tetragonal O5 Ta1 V1 [P4/nmm], Ti-for-vanadium substitution, 1 out of 4 | DFT (PBEsol) | substitutional energy: 0.42 eV
trigonal Mo1 Se1 Te1 [P-3m1], neutral Te vacancy (site 2 of 2), 36-atom supercell, elemental reference states | r2SCAN meta-GGA (remark: doubtful: it includes the strain energy of another functional's geometry) | formation energy: 2.13 eV
rhombohedral Mg1 O7 Zn6 [R3], neutral Zn vacancy (site 1 of 2), cell size N_atoms = 28 | DFT (PBEsol) (remark: doubtful: the moment doesn't fit the electron count, so bands are partly filled on this k-mesh) | total spin magnetic moment of the cell: 1.795 μ_B | maximum local spin moment: 0.223 μ_B
RbMgBi [P4/nmm] | r2SCAN meta-GGA | formation energy per atom: -0.62 eV/atom
(010) monoclinic Pd5 Pt1 surface [C2/m], 4.1 Å thin film | HSE06 hybrid DFT (remark: doubtful: it includes the strain energy of another functional's geometry) | surface energy: 1.58 J/m^2
(100) tetragonal Hf1 Nb2 Sn2 Zr1 surface [I4mm], 6.0 Å thin film | HSE06 hybrid DFT | average DOS within approximately ±0.2 eV of the Fermi level: 0.936 states/eV per atom
rhombohedral Al3 Hf2 Rh1 [R-3m], Fe-for-Rh substitution, 1 out of 4 | HSE03 | average DOS within approximately ±0.4 eV of the Fermi level: 0.583 states/eV per atom | DOS spin polarization near E_F: 0.21 % | total spin magnetic moment of the cell: 2.031 μ_B | maximum local spin moment: 3.072 μ_B
(110) tetragonal Ge2 Si2 Ta1 W1 surface [P4/mmm], 9.3 Å thin film | r2SCAN meta-GGA | electron work function: 4.34 eV
Pt2Ag [P2/m] | DFT (PBEsol) | volume: 15.4 A^3/atom
AgZnAsO4 [I-4] | HSE06 hybrid DFT | calculated minimum direct band gap: 3.460 eV
monoclinic Ca4 Ge1 Sn1 Te6 [C2/m] | r2SCAN meta-GGA (remark: doubtful) | CBM effective mass: 0.13 m0
Ga3Al3AsSb5 [Pm], Zn substituting for Ga (site 1 of 3), 1 in 6 | DFT (PBEsol) | substitutional energy: 0.43 eV
orthorhombic Ir3 Ni3 Zr2 [Pmmm], Co-for-Ni substitution (next to 6 Ir, 2 Ni and 4 Zr), 1 out of 12 | HISS | average DOS within approximately ±0.4 eV of the Fermi level: 0.485 states/eV per atom
LaAlSiO5 [C2/c] | DFT (PBEsol) (remark: doubtful) | directionally averaged hole effective mass (harmonic mean): 2.975 m0
(111) cubic B1 Ir6 Zr2 surface [Fm-3m], 13.9 Å thin film | r2SCAN+SOC (remark: doubtful: it includes the strain energy of another functional's geometry) | surface energy: 2.52 J/m^2
monoclinic Al2 As2 In3 N3 [Cm], neutral F interstitial defect, 30-atom supercell, elemental reference states | PET-MAD-S 1.6 (machine-learned potential) | formation energy: -2.76 eV
delafossite CuInO2 [R-3m], Er substituting for In, 1 in 7 | HSE06 hybrid DFT (remark: doubtful) | calculated widest gap in the density of states around E_F: 1.986 eV | calculated E_gap (HOMO-LUMO): 1.986 eV
MoReS2Te2 [Imm2], (110) surface, 5.0 Å film | DFT-LDA | average DOS within approximately ±0.2 eV of the Fermi level: 0.342 states/eV per atom
SnGe11 [R3] | r2SCAN meta-GGA | lattice constant a: 7.016 Å | length of lattice vector c: 20.08 Å
(10-11) rhombohedral Pd4 Rh1 surface [R-3m], 4.7 Å thin film | DFT (PBEsol) (remark: doubtful: the average over energy may be far from the value at the Fermi level itself, and can even change the other way) | average DOS within approximately ±0.2 eV of the Fermi level: 1.965 states/eV per atom
orthorhombic ordered FeGa0.25Al0.75 [Pmmm] | vdW-DF2 | average DOS within approximately ±0.4 eV of the Fermi level: 1.138 states/eV per atom | DOS spin polarization near E_F: -48.28 % | maximum local spin moment: 0.875 μ_B
ZrAuNi4 [F-43m] | EAM (force field) | volume: 13.3 A^3/atom
Ti5Pt5Ge2Si3 [Imm2] | DFT (PBEsol) (remark: doubtful) | mean clamped-ion dielectric constant: 18.43 | isotropically averaged refractive index n(λ → ∞): 4.293
(100) orthorhombic Cu1 Nb2 Si2 surface [Immm], 3.7 Å thin film | HSE06 hybrid DFT | calculated VBM–CBM gap: 0.00 eV